rev-vdW-DF2 with HSE06 band edges predicts that interstitial Ni in wurtzite InN (space group P63mc) (with the pure elements as reservoirs) (remark: an unsure finite-size correction; a lower state may be missing; not checked against measurements) has an E_form (EF at midgap) of 1.36 eV and a favoured charge state with the Fermi energy at the middle of the band gap of 2 e.
r2SCAN+rVV10 gives SiH2(NMe2)2 adsorbed on bare Co(0001) (coverage 1.19 per nm², reacted: split into SiC4H13N2 (on Co) and H (on Co), 1 Si-H bond opened) (remark: this method missed its lab check; other products may be lower) a reactive chemisorption energy, gas-phase reference (negative = exothermic) of -2.91 eV.
rev-vdW-DF2 gives the reaction AlH(CH3)F* → Al(CH3)F* + H* on Al/Ir-terminated IrAl(110) (remark: this method missed its lab check; no saddle was found on the path) an E_max of the proposed path vs. gas-phase reactant of -2.94 eV.
HISS predicts that a Hf-site vacancy in hafnon (HfSiO4) (M_tot = 2 μ_B at q = +2, M_tot = 1 μ_B at q = +1, metastable state at q = +1) has a configuration-coordinate difference ΔQ between the q = +2 and q = +1 equilibrium geometries of 2.68 amu^½ Å and a maximum atomic displacement between charge states +2 and +1 of 0.17 Å.
DFT-r2SCAN gives an O atom (bonded to 1 In, 1 Ga and 1 Zn; 2.68 Å from the defect) at interstitial H (charge -1; as a hydroxyl; nearest metals Zn at 2.4 Å, In at 2.7 Å, Zn at 2.8 Å, In at 2.9 Å and In at 2.9 Å) in low-density non-crystalline InGaZnO4 (mass density 5.24 g/cm³) (remark: not checked against measurements; a learned potential made the glass; it may ionize in a larger cell; metals trap two of the electrons, and in HSE06 such forms are almost never as stable as charge +1; without the cell's charged background, about 0.2 eV higher per unit of positive charge; with the core hole its sign may differ) an O 1s XPS binding energy shift (initial-state approximation) referenced to the mean of all O sites in the defect-free film of -0.24 eV and an initial-state ΔBE(O 1s) vs. the same atom without the defect of -0.26 eV.
transition-state theory on optB88-vdW//r2SCAN+rVV10 predicts that MoO2Cl2 adsorbed on a full inhibitor layer of acetylacetone (enol) (bound by Hacac + OH* → C5H7O2* + H2O; 2.0 per nm²), less one molecule per cell, on amorphous TiO2 with 4.1 OH/nm² (1.46 nm² slab cell, gas phase at 10 Pa) (remark: not checked against measurements; a better pose may have been missed; one patch of a glass that a learned potential made; with estimated vibrations) has a log10(θ) at adsorption-desorption equilibrium for the intact molecule, 400 °C, reactions ignored of -5.0.
DFT-HSE06 predicts that Cd on Hf's site in monoclinic HfO2 (space group P21/c) has a distance between Cd and its nearest neighbor O in the -2 charge state of 2.16 Å and a displacement of Cd from the lattice site in charge state -2 of 0.07 Å.
r2SCAN ΔSCF on r2SCAN+rVV10 geometries predicts that a Cl atom (bonded to Zr, and to Cu of the surface; one of 4 alike) of intact adsorbed ZrCl4 on pristine Cu(111) (surface coverage 1.14 nm⁻²) (remark: its lab check passed, but had no case like this) has an EB(Cl 2p3/2) (EF = 0, calibrated to one experimental line) of 198.44 eV.
optB88-vdW//rev-vdW-DF2 gives scission of surface-bound COH into surface-bound OH and a carbon adatom on Rh(111) (remark: the same calculation in rev-vdW-DF2 missed its lab check) an activation energy from the adsorbed reactant of 1.69 eV.
ωB97X-D3(BJ) gives gaseous Al(OMe)2⁻ (singlet, anion of: dimethoxoaluminium) a zero-point energy EZP of 2.242 eV.
ωB97M-V//ωB97X-D3(BJ) gives the gas-phase dissociative ionization e⁻ + SiI(NMe2)3 → SiI(NMe2)2⁺ + NMe2 + 2 e⁻ (remark: not checked against measurements) a thermodynamic threshold (T = 0 K) of 9.85 eV.
r2SCAN+rVV10 predicts that RuO4 adsorbed on fluorinated α-Al2O3(0001), with 15.3 bridging F per nm² (coverage 0.73 per nm², intact) has a closest nonbonded contact between adsorbate Ru and surface F of 3.56 Å and a largest Δd(Ru-O) on adsorption of 0.001 Å.
DFT-PBEsol predicts that randomly distributed N interstitials in Al (space group Fm-3m) (5.8 defects per 100 lattice sites) has a typical nearest-neighbor distance d(N–N) of 4.66 Å, a typical distance d(N–Al) to the closest Al atom of 1.86 Å and a typical nearest-neighbor distance d(Al–Al) of 2.79 Å.
r2SCAN+rVV10 gives wurtzite GaN with Gd on 41.7% of the cation sites (stress-free, one quasi-random Ga28Gd20N48 cell, lowest unconstrained path found for polarization reversal in 48 formula units) (remark: 4f levels left out) a V/N_cation at the transition state of 28.58 Å^3, a (c/a)_TS of 1.541 and a calculated band gap Eg (at the transition state) of 1.81 eV.
DFT-r2SCAN gives an O atom (bonded to 2 In and 1 Ga; 3.05 Å from the defect) at interstitial H (charge -1; as H on metal; nearest metals In at 1.7 Å, In at 3.1 Å, In at 3.3 Å, Ga at 3.6 Å and Zn at 3.7 Å) in a-In–Ga–Zn–O with cation ratio In:Ga:Zn = 3:1:2 (remark: not checked against measurements; a learned potential made the glass; usually not the lowest form at this charge; without the cell's charged background, about 0.2 eV higher per unit of positive charge; with the core hole its sign may differ) an O 1s XPS binding energy shift (initial-state approximation) referenced to the mean of all O sites in the defect-free film of -0.12 eV and an initial-state ΔBE(O 1s) vs. the same atom without the defect of -0.05 eV.
rev-vdW-DF2 with HSE06 band edges predicts that In on Zr's site in HfZrO4 (space group Cmmm) (with the pure elements as reservoirs) (remark: not checked against measurements) has an E_form (EF at midgap) of 5.85 eV and a favoured charge state with the Fermi energy at the middle of the band gap of -1 e.